Calculated properties

t-phase (P42/nmc) Hf0.5Zr0.5O2 with Sn dopants on 6.25% of cation sites and non-charge-compensating vacancies on 1.56% of O sites, stress-free, one quasi-random Hf15Zr15Sn2O63 cell; r2SCAN (remark: the same calculation in r2SCAN+rVV10 missed its lab check; the tetragonal cell is distorted, and is tetragonal only on average); orientationally averaged static dielectric constant, clamped cell 54.1; smallest principal component of the clamped static dielectric tensor 18.8; intermediate principal component of the static permittivity tensor (clamped) 57.7; largest eigenvalue of the static dielectric tensor at fixed strain 85.8
Ga-doped m-ZrO2 (P21/c), 6.25 cat% Ga, with 1.56% compensating O vacancies, stress-free, one quasi-random Zr30Ga2O63 cell; r2SCAN+rVV10; orientationally averaged static dielectric constant, clamped cell 19.4; smallest principal component of the clamped static dielectric tensor 16.3; intermediate principal component of the static permittivity tensor (clamped) 20.1; largest eigenvalue of the static dielectric tensor at fixed strain 21.8
ZrO2:Gd (Pca2₁, 6.25% cation-site substitution, 1.56% of O sites vacant for charge balance), (001) film at +1% biaxial strain, one quasi-random Zr30Gd2O63 cell; r2SCAN (remark: not checked against measurements); orientationally averaged static dielectric constant, clamped cell 28.1; through-thickness static dielectric constant at fixed strain 31.8; mean high-frequency relative permittivity 4.95; κ along the long axis a (static, fixed strain) 22.3; ε_22^S (static) 30.0; clamped static relative permittivity along the polar axis c 31.8
Ga-doped m-Hf0.5Zr0.5O2 (P21/c), 6.25 cat% Ga, with 1.56% compensating O vacancies, stress-free, one quasi-random Hf15Zr15Ga2O63 cell; r2SCAN; orientationally averaged static dielectric constant, clamped cell 18.6; smallest principal component of the clamped static dielectric tensor 15.7; intermediate principal component of the static permittivity tensor (clamped) 19.3; largest eigenvalue of the static dielectric tensor at fixed strain 20.9
perovskite-phase SrTiO3 with 1 zinc substituted for titanium and 1 oxygen vacancy for every 8 formula units, lowest arrangement found, stress-free, space group Pm, pseudocubic axes a ≤ b ≤ c, single domain at 0 K and fixed strain; LDA (remark: the same calculation in r2SCAN+rVV10 missed its lab check; functionals disagree over twofold along one direction; the cell is polar, so this may be a frozen ferroelectric's response; omits the quantum motion that keeps real SrTiO3 non-polar); Tr(ε_static)/3 153; static relative permittivity along the a axis 135; b-axis static dielectric constant 144; static k value in the c direction 179
HfO2:Ti (12.5 cat%) in the monoclinic P21/c phase, stress-free, one quasi-random Hf28Ti4O64 cell; HSE06; orientationally averaged static dielectric constant, clamped cell 19.6; smallest principal component of the clamped static dielectric tensor 15.5; intermediate principal component of the static permittivity tensor (clamped) 20.5; largest eigenvalue of the static dielectric tensor at fixed strain 22.8
polar orthorhombic (Pca21) HfO2 with Ce on 12.5% of the cation sites, stress-free, one quasi-random Hf28Ce4O64 cell; HSE06; orientationally averaged static dielectric constant, clamped cell 23.4; κ along the long axis a (static, fixed strain) 20.3; ε_22^S (static) 24.7; clamped static relative permittivity along the polar axis c 25.1
rutile TiO2, (111) film at +3% biaxial strain, space group Cc, the ideal rutile cell's axes a ≤ b, single domain at 0 K and fixed strain; LDA (remark: the same calculation in r2SCAN+rVV10 missed its lab check; functionals disagree on how polar it is; the cell is polar, so this may be a frozen ferroelectric's response; undoped rutile TiO2 comes out much too soft); Tr(ε_static)/3 395; out-of-plane ε(0) 221; static relative permittivity along the a axis 260; b-axis static dielectric constant 260; static k value in the c direction 670